added Be atom in a-Ni50Ta50, inserted into the largest voids, then relaxed, average over sites by RPBE on r2SCAN geometries (remark: the same calculation in r2SCAN missed its lab check; a learned potential made the glass; single hops understate the barrier to diffusion) → E_m of the easiest single hop 1.16 eV
added Pt atom in a-Ta40W35Si25, inserted into the largest voids, then relaxed, average over sites by PBEsol on r2SCAN geometries (remark: the same calculation in r2SCAN missed its lab check; a learned potential made the glass; the glass settled further at some sites; single hops understate the barrier to diffusion) → E_m of the easiest single hop 1.36 eV, saddle-point solution energy of the lowest-barrier hop vs. bulk Pt 0.99 eV
added Pd atom in a-TiB2, inserted into the largest voids, then relaxed, average over sites by PBEsol on r2SCAN geometries (remark: the same calculation in r2SCAN missed its lab check; a learned potential made the glass; the glass settled further at some sites; single hops understate the barrier to diffusion) → E_m of the easiest single hop 1.78 eV
an extra Re atom in amorphous Ru46W28N26, relaxed from the largest voids, mean over sites by PBEsol on r2SCAN geometries (remark: the same calculation in r2SCAN missed its lab check; a learned potential made the glass; single hops understate the barrier to diffusion) → E_m of the easiest single hop 1.67 eV
added V atom in a-Ir45Ta55, inserted into the largest voids, then relaxed, average over sites by RPBE on r2SCAN geometries (remark: the same calculation in r2SCAN missed its lab check; a learned potential made the glass; single hops understate the barrier to diffusion) → E_m of the easiest single hop 1.21 eV
an extra Au atom in amorphous Hf41Si11N48, relaxed from the largest voids, mean over sites by DFT-r2SCAN (remark: this method missed its lab check; a learned potential made the glass; single hops understate the barrier to diffusion) → E_m of the easiest single hop 1.54 eV, saddle-point solution energy of the lowest-barrier hop vs. bulk Au 1.52 eV
an extra K atom in amorphous Ru50Ti50, relaxed from the largest voids, mean over sites by RPBE on r2SCAN geometries (remark: the same calculation in r2SCAN missed its lab check; a learned potential made the glass; the glass settled further at some sites; single hops understate the barrier to diffusion) → E_m of the easiest single hop 0.94 eV
an extra Be atom in amorphous Ta39Al14N47, relaxed from the largest voids, mean over sites by DFT-r2SCAN (remark: this method missed its lab check; a learned potential made the glass; single hops understate the barrier to diffusion) → E_m of the easiest single hop 1.09 eV, saddle-point solution energy of the lowest-barrier hop vs. bulk Be 1.47 eV
added Bi atom in a-TaB2, inserted into the largest voids, then relaxed, average over sites by DFT-r2SCAN (remark: this method missed its lab check; a learned potential made the glass; other atoms move most in some hops; single hops understate the barrier to diffusion) → E_m of the easiest single hop 3.87 eV, saddle-point solution energy of the lowest-barrier hop vs. bulk Bi 9.17 eV
added Ge atom in a-TaB2, inserted into the largest voids, then relaxed, average over sites by PBEsol on r2SCAN geometries (remark: the same calculation in r2SCAN missed its lab check; a learned potential made the glass; other atoms move most in some hops; single hops understate the barrier to diffusion) → E_m of the easiest single hop 2.38 eV, saddle-point solution energy of the lowest-barrier hop vs. bulk Ge 3.87 eV
added Ga atom in a-Ta50N32O18, inserted into the largest voids, then relaxed, average over sites by RPBE on r2SCAN geometries (remark: the same calculation in r2SCAN missed its lab check; a learned potential made the glass; a lower path may be missing; single hops understate the barrier to diffusion) → E_m of the easiest single hop 1.51 eV, saddle-point solution energy of the lowest-barrier hop vs. bulk Ga 2.61 eV
an extra Hf atom in amorphous Ir45Ta55, relaxed from the largest voids, mean over sites by DFT-r2SCAN (remark: this method missed its lab check; a learned potential made the glass; single hops understate the barrier to diffusion) → E_m of the easiest single hop 1.54 eV
an extra Nb atom in amorphous Mo2C, relaxed from the largest voids, mean over sites by PBEsol on r2SCAN geometries (remark: the same calculation in r2SCAN missed its lab check; a learned potential made the glass; single hops understate the barrier to diffusion) → E_m of the easiest single hop 2.66 eV, saddle-point solution energy of the lowest-barrier hop vs. bulk Nb 3.09 eV
added P atom in a-Ir45Ta55, inserted into the largest voids, then relaxed, average over sites by DFT-r2SCAN (remark: this method missed its lab check; a learned potential made the glass; single hops understate the barrier to diffusion) → E_m of the easiest single hop 1.01 eV
an extra Mg atom in amorphous Ru80P20, relaxed from the largest voids, mean over sites by PBEsol on r2SCAN geometries (remark: the same calculation in r2SCAN missed its lab check; a learned potential made the glass; other atoms move most in some hops; some hops end in hardly any well; single hops understate the barrier to diffusion) → E_m of the easiest single hop 1.43 eV
added Ga atom in a-MoN, inserted into the largest voids, then relaxed, average over sites by PBEsol on r2SCAN geometries (remark: the same calculation in r2SCAN missed its lab check; a learned potential made the glass; single hops understate the barrier to diffusion) → E_m of the easiest single hop 1.73 eV, saddle-point solution energy of the lowest-barrier hop vs. bulk Ga 1.89 eV
added Re atom in a-W39Si23N38, inserted into the largest voids, then relaxed, average over sites by DFT-r2SCAN (remark: this method missed its lab check; a learned potential made the glass; the glass settled further at some sites; single hops understate the barrier to diffusion) → E_m of the easiest single hop 1.65 eV, saddle-point solution energy of the lowest-barrier hop vs. bulk Re 2.51 eV
added La atom in a-TiSi, inserted into the largest voids, then relaxed, average over sites by DFT-r2SCAN (remark: this method missed its lab check; a learned potential made the glass; some hops end in hardly any well; single hops understate the barrier to diffusion) → E_m of the easiest single hop 2.17 eV, saddle-point solution energy of the lowest-barrier hop vs. bulk La 3.14 eV
an extra Pt atom in amorphous Ni55W45, relaxed from the largest voids, mean over sites by DFT-r2SCAN (remark: this method missed its lab check; a learned potential made the glass; other atoms move most in some hops; single hops understate the barrier to diffusion) → E_m of the easiest single hop 2.27 eV
added La atom in a-WSi2, inserted into the largest voids, then relaxed, average over sites by PBEsol on r2SCAN geometries (remark: the same calculation in r2SCAN missed its lab check; a learned potential made the glass; other atoms move most in some hops; single hops understate the barrier to diffusion) → E_m of the easiest single hop 1.84 eV, saddle-point solution energy of the lowest-barrier hop vs. bulk La 1.24 eV
added Sn atom in a-Ir45Ta55, inserted into the largest voids, then relaxed, average over sites by RPBE on r2SCAN geometries (remark: the same calculation in r2SCAN missed its lab check; a learned potential made the glass; other atoms move most in some hops; single hops understate the barrier to diffusion) → E_m of the easiest single hop 1.49 eV
added V atom in a-WSi2, inserted into the largest voids, then relaxed, average over sites by DFT-r2SCAN (remark: this method missed its lab check; a learned potential made the glass; single hops understate the barrier to diffusion) → E_m of the easiest single hop 1.36 eV, saddle-point solution energy of the lowest-barrier hop vs. bulk V 0.66 eV
added Au atom in a-WN, inserted into the largest voids, then relaxed, average over sites by PBEsol on r2SCAN geometries (remark: the same calculation in r2SCAN missed its lab check; a learned potential made the glass; some hops end in hardly any well; single hops understate the barrier to diffusion) → E_m of the easiest single hop 1.82 eV
an extra V atom in amorphous Ta39Al14N47, relaxed from the largest voids, mean over sites by RPBE on r2SCAN geometries (remark: the same calculation in r2SCAN missed its lab check; a learned potential made the glass; single hops understate the barrier to diffusion) → E_m of the easiest single hop 1.11 eV, saddle-point solution energy of the lowest-barrier hop vs. bulk V 2.20 eV